Computed values

copper dialuminide (CuAl2) (I4/mcm), freestanding (110) thin film (t = 0.57 nm), 5 atomic layers, both faces Al-terminated and cut 1.35 Å above the next Al layer, with 4.9 N atoms/nm² adsorbed in an ordered layer on the top face, 300 K, current along [1-1-1]
functional: r²SCAN
remark: not checked against measurements
conductance per unit width in the ballistic limit: 5.67 G₀/nm
ballistic conductance per unit area: 0.778 ×10¹⁵ S/m²
per-area ballistic conductance ratio (G/A)/(G/A)_bulk: 0.814
bulk-normalized conductivity (CRTA, same τ as bulk): 0.477
ballistic conductance relative to the clean film along the same crystal direction: 0.734

wurtzite AlN alloyed with Lu at 8.33% of the cation sites, (0001) film at +2% biaxial strain, one quasi-random Al44Lu4N48 cell, lowest unconstrained path found for polarization reversal in 48 formula units
functional: r2SCAN+rVV10
V/N_cation at the transition state: 22.32 Å3
ratio of lattice constants c/a at the transition state: 1.545
computed bandgap (at the transition state): 3.73 eV

amorphous SiO2 with 4.1 OH per nm², tetrakis(dimethylamido)hafnium adsorbed on a full inhibitor layer of 1,2,4-triazole (bound by triazole + OH* → C2H2N3* + H2O; 3.4 per nm²), 1.45 nm² cell
functional: transition-state theory on HSE06-D3(BJ)//r2SCAN+rVV10
remark: not checked against measurements; one patch of a glass that a learned potential made; the slab has a lower form; with estimated vibrations
log10 k_des (k_des in s⁻¹) for desorption of the intact molecule at 150 °C: 11.0

gaseous RuF3Cl⁺, doublet, cation of: chlorotrifluororuthenium
functional: ωB97X-D3(BJ)
remark: a ground state's spin is unsure
zero-point vibrational energy (ZPVE): 0.223 eV
lowest vibrational frequency in the harmonic approximation: 95 cm⁻¹
largest harmonic wavenumber: 815 cm⁻¹

two-layer vdW heterostructure stacked AbA CbC with WSe2 beneath WSSe (S-W-Se from the bottom), sites lettered from the bottom, anions in capitals, strained to a common lattice
functional: rev-vdW-DF2 with spin-orbit coupling
remark: not checked against measurements
computed bandgap: 0.69 eV

an isolated pair of neutral Br and I atoms, lowest electronic state found
functional: scalar-relativistic r2SCAN
highest occupied molecular orbital energy at a separation of 2.2 Å: -6.34 eV
highest occupied molecular orbital energy at a separation of 2.4 Å: -6.67 eV

hydroxylated α-Al2O3(0001) (5.1 terminal OH/nm², 5.1 bridging OH/nm²), band of the bend of OH bonded to Al (mixed with the antisymmetric Al-O stretch of OH bonded to three Al; bend of OH bonded to three Al; 7 modes per cell), 1.4 nm² cell
functional: PBEsol
remark: not checked against measurements; rough, from few k-points
integrated IR absorption intensity per cell, summed over both in-plane polarisations: 590 km/mol

vapor-phase conversion of Pt(CH2CHCH2)2 and AlCl3 into Pt(CH2CHCH2)Cl and Al(CH2CHCH2)Cl2 by exchange of ligands
functional: PW6B95-D3(BJ)//ωB97X-D3(BJ)
remark: not checked against measurements
relative enthalpy ΔH of the singlet TS in step 1 of 2 at 298 K (separated reactants as zero): -43.2 kJ/mol

amorphous In-Ga-Zn oxide (In:Ga:Zn = 3:1:1), O atom (bonded to 4 In; 2.89 Å from the defect) at an O vacancy holding two H (charge +2; as one H on metal and a hydroxyl; the missing O was bonded to 3 In and 1 Ga; nearest metals Ga at 1.7 Å, In at 2.3 Å, In at 2.6 Å, In at 2.9 Å and In at 3.3 Å)
functional: r²SCAN
remark: not checked against measurements; a learned potential made the glass; without the cell's charged background, about 0.2 eV higher per unit of positive charge; with the core hole its sign may differ
initial-state oxygen 1s core-electron binding energy minus its mean value in the film without defects: -0.13 eV
initial-state O 1s core-level shift (CLS) from the same atom's binding energy in the pristine structure: -0.10 eV

the gas-phase dissociative electron attachment e⁻ + PhCOOH → C7H5O2 (SMILES [O]C(=O)c1ccccc1) + H⁻, parent molecule: benzoic acid
functional: PBE0-D3(BJ)//ωB97X-D3(BJ)
remark: not checked against measurements
0 K thermochemical limit for the reaction: 3.85 eV

Mg in place of one W atom 4.6 Å below the W(100) surface
functional: rev-vdW-DF2
Mg z-coordinate relative to the top atoms of the clean slab (positive towards vacuum): -4.65 Å
Mg displacement from the ideal lattice site: 0.01 Å
Mg–W nearest-neighbour distance: 2.77 Å
net Bader charge of Mg: 1.49 e
maximum host-atom displacement: 0.05 Å

the reaction CHCHC* → CHC* + CH* on Mo(110)
functional: harmonic transition-state theory on optB88-vdW//rev-vdW-DF2
remark: the same calculation in rev-vdW-DF2 missed its lab check on barriers
base-10 logarithm of the forward reaction rate constant in s⁻¹ at 200 °C: 9.1
base-10 logarithm of the forward reaction rate constant in s⁻¹ at 300 °C: 9.7
base-10 logarithm of the forward reaction rate constant in s⁻¹ at 400 °C: 10.2
lg(k_rev/s⁻¹) at 300 °C, site-normalised, unit coverages: 1.1

amorphous InGaZnO_x (In/Ga/Zn molar ratio 2/2/1), O atom (bonded to 3 In; 2.97 Å from the defect) at interstitial H (charge -1; as a hydroxyl; nearest metals In at 2.6 Å, In at 2.6 Å, In at 2.7 Å, Ga at 2.8 Å and In at 2.8 Å)
functional: HSE06 on r2SCAN geometries
remark: such values missed their lab check; a learned potential made the glass; it may ionize in a larger cell; metals trap two of the electrons, and in HSE06 such forms are almost never as stable as charge +1
¹⁷O quadrupole coupling C_Q (eQV_zz/h): 4.48 MHz

MeCHO adsorbed on amorphous Si2N2O with 1.7 NH2, 3.4 OH and 3.4 NH per nm², coverage 0.85 per nm², intact
functional: r2SCAN+rVV10
remark: one small patch, and a learned potential made the glass; the surface is metastable, as it has a lower form; at best metastable, as a reacted form is lower in r2SCAN+rVV10
shortest O(adsorbate)-Si(surface) bond length: 1.70 Å
shortest C(adsorbate)-N(surface) bond length: 1.47 Å
O-H(surf)···O hydrogen bond length (shortest, H···O): 1.96 Å
largest Δd(C-O) on adsorption: 0.218 Å
largest Δd(C-H) on adsorption: -0.019 Å
maximum change in C–C bond length upon adsorption: 0.013 Å

amorphous In-Zn oxide (In:Zn = 5:1), O atom (bonded to 3 In; 3.54 Å from the defect) at interstitial H (charge -1; as H on metal; nearest metals In at 2.0 Å, In at 2.0 Å, In at 2.7 Å, In at 3.1 Å and In at 3.2 Å)
functional: r²SCAN
remark: such values missed their lab check; a learned potential made the glass; usually not the lowest form at this charge; includes a lasting rearrangement of the glass
¹⁷O quadrupole coupling C_Q (eQV_zz/h): 5.21 MHz
EFG asymmetry parameter η: 0.24

Cu2O(100) with 5.6 bridging OH per nm² (a model of copper's native oxide), reaction O-H* + RuO4 → O-RuO3(OH)*, 1.43 nm² cell
functional: r2SCAN+rVV10
remark: not checked against measurements
energy change of reaction from isolated reactants to adsorbed products: -2.07 eV

GaCl3/c-TaN(100), clean surface, distorted, coverage 0.65 per nm², intact
functional: rev-vdW-DF2
remark: the same calculation in r2SCAN+rVV10 missed its lab check; partly dissociated, with a bond stretched by over 18%; the thin slab distorts; counts from the monomer, though the vapour can be largely dimers; the surface is metastable, as it has a lower form; at best metastable, as a reacted form is lower in r2SCAN+rVV10
adsorption energy, defined as E(adsorbate/surface) − E(surface) − E(free adsorbate): -4.01 eV

clean Au(111), ordered monolayer of the thiol C7H8S (R-SH → RS* + ½ H2, R = benzyl), 4.58 molecules per nm², 2 per cell
functional: optB88-vdW on rev-vdW-DF2 geometries
remark: not checked against measurements; without the metal adatoms that real thiolates bind; without the herringbone reconstruction
ΔE_rxn per molecule (vs uncoated surface + gas, negative if favourable): -1.13 eV

aqueous-phase F⁻ attack that cleaves the Si–N bond of the SiN_x model cluster Si(NH2)F2-NHSiH3, 3 further explicit waters, etchant at 1 mol/L, associative path
functional: B3LYP-D4/C-PCM
remark: this method missed its lab check; ωB97M-V's Si-N barriers are far below those from measured etch rates
Gibbs energy change at 25 °C on going from the structure at the foot of the ωB97M-V barrier to the one at its top: 48.9 kJ/mol

freestanding ZrO2 membrane with (101) faces and 2 cation layers, derived from the tetragonal P42/nmc polymorph, indexed on a 3.6 × 3.6 × 5.2 Å cell, in-plane lattice relaxed, with areas as cut, bare
functional: one-shot HSE06 on r2SCAN+rVV10 orbitals and geometries
remark: not checked against measurements; the film left that phase as it relaxed, and what it became depends on the search; the k-mesh can miss a band edge
mean IE of the two faces: 8.50 eV
E_ea averaged over the two sides: 2.71 eV
computed bandgap (counting any surface states): 5.80 eV

dissociation of adsorbed CH2CO into adsorbed CH2C and O on Ru(0001)
functional: rev-vdW-DF2
remark: not checked against measurements
reaction energy with each species adsorbed separately: -1.09 eV

the gas-phase dissociative ionization e⁻ + FeMe → Fe + CH3⁺ + 2 e⁻
functional: PBE0-D3(BJ)//ωB97X-D3(BJ)
remark: not checked against measurements
0 K thermochemical limit for the reaction: 11.92 eV

Fe_Mo in free-standing monolayer 2H-MoS2
functional: HSE06
maximum stable defect charge q_max: 1 e
most negative thermodynamically stable charge: -1 e

gaseous IO⁻, singlet, anion of: iodine monoxide
functional: ωB97X-D3(BJ)
d(O–I): 1.920 Å

amorphous In-Ga-Zn oxide (In:Ga:Zn = 10:1:1), In atom (with a share of the trapped electrons; neighbours O at 2.10, 2.15 and 2.15 Å; nearest metal In at 2.74 Å; 2.76 Å from the defect) at interstitial H (charge -1; as a hydroxyl; nearest metals In at 2.6 Å, Zn at 2.6 Å, In at 2.7 Å, In at 2.8 Å and Zn at 2.9 Å)
functional: HSE06 on r2SCAN geometries
remark: such values missed their lab check, which had only other elements; a learned potential made the glass; it may ionize in a larger cell; metals trap two of the electrons, and in HSE06 such forms are almost never as stable as charge +1
C_Q(¹¹⁵In): 291 MHz
EFG asymmetry parameter η: 0.65

free-standing (010) slab of polar orthorhombic (Pca21) HfO2 with 6 cation layers, polar axis c, with 2 NH3 taken up on each face per 26 Å² cell
functional: one-shot HSE06 on r2SCAN+rVV10 orbitals and geometries
remark: not checked against measurements; the lowest empty level may be a vacuum state; sensitive to the arrangement of H; the k-mesh can miss a band edge
E_ea averaged over the two sides: 0.62 eV
computed bandgap (counting any surface states): 4.90 eV

gaseous LaCl2(NHMe), name: dichloro(methylamido)lanthanum
functional: ωB97X-D3(BJ)
q_Hirshfeld(La): 0.96 e
net charge on each Cl atom from Hirshfeld population analysis: -0.36 e
Hirshfeld charge on the methylamido ligand: -0.23 e

gas-phase reaction Ti(SiH3)Cl3 → Ti(SiH3)Cl2 + Cl
functional: a collision-limit estimate on CCSD(T)//PBE0-D3(BJ)
remark: not checked against measurements
upper limit of log10 k∞ (k∞ in s⁻¹) at 200 °C: -28.7
upper limit of log10 k∞ (k∞ in s⁻¹) at 300 °C: -20.6
upper limit of log10 k∞ (k∞ in s⁻¹) at 400 °C: -14.9

SiHF3_ads → SiF3_ads + H_ads on silicon-terminated Mo3Si(110)
functional: RPBE//rev-vdW-DF2
remark: not checked against measurements
reaction energy with each species adsorbed separately: -0.06 eV

InP(100)-(2×2), ending in P dimers with one H each, band of the bend of PH bonded to two In and P (the higher in wavenumber of 2 such; 4 modes per cell), 1.4 nm² cell
functional: r2SCAN+rVV10
harmonic band position averaged over modes with intensities as weights: 752 cm⁻¹
harmonic wavenumber with deuterium substituted for hydrogen: 542 cm⁻¹

CH3CHC adsorbed on the (10-12) facet of TaSi2 with Si as the terminating layer
functional: rev-vdW-DF2
shortest adsorbate-to-substrate C–Si bond distance: 1.82 Å
shortest adsorbate-to-substrate C–Ta bond distance: 2.21 Å
d_max(C-C) within the adsorbate: 1.51 Å
intra-adsorbate C–H bond length: 1.10 Å

clean Ir(111), O atom (bonded to C; O-C 1.17 Å; one of 3 alike) of intact adsorbed Mo(CO)6, coverage 0.98 per nm²
functional: r2SCAN ΔSCF on r2SCAN+rVV10 geometries
remark: its lab check passed, but had no case like this; at best metastable, as a reacted form is lower
oxygen 1s electron binding energy below the Fermi level after calibration against a single experimental peak: 531.15 eV